1. SrNi2Ge2 in I4/mmm, (100) surface plane, 4.2 Å film: GGA-PBE density of states within about 0.2 eV of the Fermi level 0.619 states/eV per atom
2. Si3GeSn2 in Imm2: r²SCAN density of states within about 0.2 eV of the Fermi level 0.036 states/eV per atom
3. Ag in R-3m, (0001) surface plane, 21.0 Å film: revPBE density of states within about 0.2 eV of the Fermi level 0.295 states/eV per atom
4. ordered NbAs0.75P0.25 in Cm: r²SCAN density of states within about 0.2 eV of the Fermi level 0.143 states/eV per atom
5. AuCuSn2 in P-3m1, (10-10) surface plane, 7.5 Å film: GGA-PBE density of states within about 0.2 eV of the Fermi level 0.566 states/eV per atom
6. Ti2Cu in I4/mmm: r²SCAN density of states within about 0.2 eV of the Fermi level 0.473 states/eV per atom, mean Fermi velocity 3.609 10⁵ m/s
7. ZrFePdSi2 in I-4m2, (100) surface plane, 7.7 Å film: PBE+rVV10L (remark: doubtful) density of states within about 0.2 eV of the Fermi level 0.865 states/eV per atom
8. AuLiGa in F-43m, (110) surface plane, 10.6 Å film: r²SCAN density of states within about 0.2 eV of the Fermi level 0.415 states/eV per atom
9. Mn2Cu3 in C2/m, (100) surface plane, 3.7 Å film: GGA-PBE density of states within about 0.2 eV of the Fermi level 0.673 states/eV per atom, spin polarisation near the Fermi level -56.88 %, largest spin moment on one atom 4.095 μB
10. V3RuCo2Si3 in Imm2, (100) surface, 7.7 Å film: GGA-PBEsol density of states within about 0.2 eV of the Fermi level 0.858 states/eV per atom
11. MnRuP2 in Pmc21, (010) surface plane, 6.1 Å film: r2SCAN+rVV10 density of states within about 0.2 eV of the Fermi level 0.583 states/eV per atom, spin polarisation near the Fermi level -25.40 %, largest spin moment on one atom 2.470 μB
12. Ta2NbN3 in P-62c, (10-10) surface plane, 4.5 Å film: r²SCAN density of states within about 0.2 eV of the Fermi level 0.708 states/eV per atom
13. HfTaPtSe6 in Cm: DFT-LDA (remark: doubtful) density of states within about 0.2 eV of the Fermi level 0.426 states/eV per atom
14. GeNiSi in F-43m, (110) surface plane, 5.9 Å film: GGA-PBE density of states within about 0.2 eV of the Fermi level 0.556 states/eV per atom
15. Li3Ga2 in R-3m, (10-11) surface plane, 10.9 Å film: GGA-PBEsol density of states within about 0.2 eV of the Fermi level 0.267 states/eV per atom
16. RuCoSi2 in P4/mmm: GGA-PBEsol density of states within about 0.2 eV of the Fermi level 0.459 states/eV per atom, shear modulus (Hill average) 90.74 GPa, Young's modulus (Hill average) 243.6 GPa, elastic constant C11 395.6 GPa, elastic constant C12 205.7 GPa, elastic constant C13 168.2 GPa
17. CuZn3 in P63/mmc, (0001) surface, 4.3 Å film: GGA-PBE density of states within about 0.2 eV of the Fermi level 0.440 states/eV per atom
18. ordered Ga0.5Al0.5, (10-10) slab, about 8 Å thick ({211} on the underlying cubic axes), with In for the outermost Al: GGA-PBE (remark: doubtful) density of states within about 0.2 eV of the Fermi level 0.441 states/eV per atom
19. ordered TaAs0.5P0.5 in Imm2, (010) surface plane, 5.1 Å film: DFT-LDA density of states within about 0.2 eV of the Fermi level 0.788 states/eV per atom
20. TiSi in Cmmm, (010) surface, 16.5 Å film: GGA-PBEsol density of states within about 0.2 eV of the Fermi level 0.641 states/eV per atom
21. ordered Zr0.5Ti0.5 in P-3m1, (10-10) surface plane, 5.3 Å film: GGA-PBE density of states within about 0.2 eV of the Fermi level 1.617 states/eV per atom
22. D022 VNi3, (100) surface plane, 7.0 Å film: GGA-PBE density of states within about 0.2 eV of the Fermi level 1.226 states/eV per atom
23. InN, (110) slab, about 8 Å thick, with Al for the outermost In: RPBE density of states within about 0.2 eV of the Fermi level 0.245 states/eV per atom
24. D022 CrNi3: GGA-PBE (remark: not the ground state) density of states within about 0.2 eV of the Fermi level 0.941 states/eV per atom, mean Fermi velocity 2.486 10⁵ m/s, spin polarisation near the Fermi level 38.54 %, largest spin moment on one atom 1.346 μB